{"compound": "hexagonal hafnium", "space_group": "#194", "system": "N bound to a monovacancy, exposed to NH₃ and H₂ at 1 bar each, equilibrium vacancy population, compound formation suppressed", "method": "PBEsol on rescaled r2SCAN geometries", "remark": "not checked against measurements; a site further from the vacancy may bind it more; beyond the dilute limit, so only a formal value", "log10 of the nitrogen solubility (atoms per host atom) at 100 °C": 6.6, "log10 of the nitrogen solubility (atoms per host atom) at 400 °C": 4.6, "log10 of the nitrogen solubility (atoms per host atom) at 800 °C": 3.9}
{"compound": "tetragonal titanium trialuminide", "space_group": "#139", "system": "nitrogen interstitial defect (Nᵢ), NH₃ and H₂ partial pressures of 1 bar each, compound formation neglected", "method": "r2SCAN", "remark": "not checked against measurements; beyond the dilute limit, so only a formal value", "log10 of the nitrogen solubility (atoms per host atom) at 100 °C": 4.3, "log10 of the nitrogen solubility (atoms per host atom) at 400 °C": 2.9, "log10 of the nitrogen solubility (atoms per host atom) at 800 °C": 2.5}
{"compound": "cubic aluminum", "space_group": "#225", "system": "N bound to a monovacancy, equilibrium vacancies, 1 bar N₂, compound formation excluded", "method": "PBEsol on rescaled r2SCAN geometries", "remark": "not checked against measurements; a site further from the vacancy may bind it more", "log10 of the nitrogen solubility (atoms per host atom) at 400 °C": -2.5, "log10 of the nitrogen solubility (atoms per host atom) at 800 °C": -2.7}
{"compound": "Ir", "space_group": "Fm-3m", "system": "N trapped at a vacancy, vacancies in equilibrium, under 1 bar of N2, if no compound forms", "method": "RPBE on rescaled r2SCAN geometries", "remark": "not checked against measurements", "log10 of the nitrogen solubility (atoms per host atom) at 100 °C": -55.6, "log10 of the nitrogen solubility (atoms per host atom) at 400 °C": -32.4, "log10 of the nitrogen solubility (atoms per host atom) at 800 °C": -21.6}
{"compound": "cubic iron", "space_group": "#229", "system": "N bound to a monovacancy, ferromagnetic, equilibrium vacancy concentration, p(N₂) = 1 bar, assuming no compound formation", "method": "r2SCAN on rescaled RPBE geometries", "remark": "not checked against measurements; this functional tends to overestimate metals' moments", "log10 of the nitrogen solubility (atoms per host atom) at 100 °C": -22.3, "log10 of the nitrogen solubility (atoms per host atom) at 400 °C": -14.0, "log10 of the nitrogen solubility (atoms per host atom) at 800 °C": -10.1}
{"compound": "Zr", "space_group": "P63/mmc", "system": "interstitial N, under 1 bar each of NH3 and H2, if no compound forms", "method": "RPBE on rescaled r2SCAN geometries", "remark": "the same calculation in r2SCAN missed its lab check on heats of solution; beyond the dilute limit, so only a formal value", "log10 of the nitrogen solubility (atoms per host atom) at 100 °C": 39.6, "log10 of the nitrogen solubility (atoms per host atom) at 400 °C": 22.6, "log10 of the nitrogen solubility (atoms per host atom) at 800 °C": 14.8}
{"compound": "cubic palladium", "space_group": "#225", "system": "N bound to a monovacancy, exposed to NH₃ and H₂ at 1 bar each, equilibrium vacancy population, compound formation suppressed", "method": "r2SCAN+rVV10 on rescaled r2SCAN geometries", "remark": "not checked against measurements; run without spin, though r2SCAN would give the crystal moments", "log10 of the nitrogen solubility (atoms per host atom) at 100 °C": -36.5, "log10 of the nitrogen solubility (atoms per host atom) at 400 °C": -19.3, "log10 of the nitrogen solubility (atoms per host atom) at 800 °C": -11.1}
{"compound": "V", "space_group": "Im-3m", "system": "N trapped at a vacancy, vacancies in equilibrium, under 1 bar each of NH3 and H2, if no compound forms", "method": "RPBE on rescaled r2SCAN geometries", "remark": "not checked against measurements; run without spin, though r2SCAN would give the crystal moments; a site further from the vacancy may bind it more; beyond the dilute limit, so only a formal value", "log10 of the nitrogen solubility (atoms per host atom) at 400 °C": -1.7, "log10 of the nitrogen solubility (atoms per host atom) at 800 °C": -0.1}
{"compound": "cubic molybdenum", "space_group": "#229", "system": "N bound to a monovacancy, equilibrium vacancies, 1 bar N₂, compound formation excluded", "method": "RPBE on rescaled r2SCAN geometries", "remark": "not checked against measurements", "log10 of the nitrogen solubility (atoms per host atom) at 100 °C": -29.1, "log10 of the nitrogen solubility (atoms per host atom) at 400 °C": -17.8, "log10 of the nitrogen solubility (atoms per host atom) at 800 °C": -12.5}
{"compound": "tetragonal titanium aluminide", "space_group": "#123", "system": "nitrogen interstitial defect (Nᵢ), N₂ partial pressure of 1 bar, provided no compound precipitates", "method": "PBEsol on rescaled r2SCAN geometries", "remark": "not checked against measurements; run without spin, though r2SCAN would give the crystal moments; beyond the dilute limit, so only a formal value", "log10 of the nitrogen solubility (atoms per host atom) at 100 °C": 29.1, "log10 of the nitrogen solubility (atoms per host atom) at 400 °C": 14.0, "log10 of the nitrogen solubility (atoms per host atom) at 800 °C": 7.1}
{"compound": "orthorhombic iridium monosilicide", "space_group": "#62", "system": "nitrogen interstitial defect (Nᵢ), NH₃ and H₂ partial pressures of 1 bar each, compound formation neglected", "method": "PBEsol on rescaled r2SCAN geometries", "remark": "not checked against measurements", "log10 of the nitrogen solubility (atoms per host atom) at 100 °C": -34.0, "log10 of the nitrogen solubility (atoms per host atom) at 400 °C": -18.5, "log10 of the nitrogen solubility (atoms per host atom) at 800 °C": -11.2}
{"compound": "hexagonal ruthenium", "space_group": "#194", "system": "N bound to a monovacancy, equilibrium vacancies, 1 bar N₂, compound formation excluded", "method": "PBEsol on rescaled r2SCAN geometries", "remark": "not checked against measurements", "log10 of the nitrogen solubility (atoms per host atom) at 100 °C": -49.2, "log10 of the nitrogen solubility (atoms per host atom) at 400 °C": -29.1, "log10 of the nitrogen solubility (atoms per host atom) at 800 °C": -19.7}